DFT results

crystal; case; functional; remark; ionisation energy [eV]
cadmium iodide; two-dimensional (2D) nanosheet; HSE06; -; 6.95
tin monoxide; two-dimensional (2D) nanosheet, uniaxial Δa/a0 = +4.8% at fixed transverse dimensions, with a the shortest lattice vector; HSEsol; -; 5.93
GeSnSe4; sheet; r²SCAN; -; 6.00
Al2SeS; two-dimensional (2D) nanosheet; r²SCAN; -; 6.18
Sn3S2Se4; two-dimensional (2D) nanosheet, in-plane strain: +0.8%, biaxial; optB88-vdW; doubtful; 6.29
tin diselenide; two-dimensional (2D) nanosheet, same cell size and shape as PtSe2; HSE06; -; 6.20
GeSb2Se2Te2; two-dimensional (2D) nanosheet; r²SCAN; doubtful; 4.53
Si3H; sheet, +1% biaxial strain in its plane; LDA; -; 4.80